HSE12 gives La2FeCoO6 in R-3 a net spin moment of 0.5 μB/atom.